DFT results

Within DD-RSH-CAM, O substituting for S in 1T-hafnium disulphide is found to have an O–Hf nearest-neighbour bond length for charge 0 of 2.09 Å and a displacement of O from the lattice site in charge state 0 of 0.75 Å.